DFT results

monoclinic As2Te3, Mo dopant on a Te site (site 1 of 3), substituted fraction x = 1/18 by rev-vdW-DF2 (remark: doubtful) -> substitutional energy 2.45 eV
Cs2LiBiCl6 (Fm-3m, #225), Zr dopant on a Bi site, substituted fraction x = 1/4 by DFT-PBEsol -> substitutional energy -2.60 eV
PtNiAl2 (I-4m2, #119), Ag dopant on a Pt site, substituted fraction x = 1/9 by r²SCAN+rVV10 (remark: doubtful) -> substitutional energy 2.10 eV
TiWCo3Al3 (P-4m2, #115), Mn dopant on a W site, substituted fraction x = 1/4 by DFT-HSE06 (remark: doubtful: it includes the strain energy of another functional's geometry) -> substitutional energy -0.38 eV
Y2ScAs2 (P4/mbm, #127), Al dopant on an As site, substituted fraction x = 1/12 by DFT-PBEsol -> substitutional energy 2.41 eV
ZrNi2Si2 (I4/mmm, #139), Li dopant on a Si site, substituted fraction x = 1/10 by SevenNet-0 (machine-learned potential) -> substitutional energy 1.68 eV
AgCuCdSnSe4 (I-4, #82), S dopant on a Se site, substituted fraction x = 1/20 by DFT-r2SCAN -> substitutional energy -0.13 eV
SnGeSe4, Sb substituting for Sn in a sheet, 1 in 4 by DFT-r2SCAN (remark: doubtful) -> substitutional energy 0.60 eV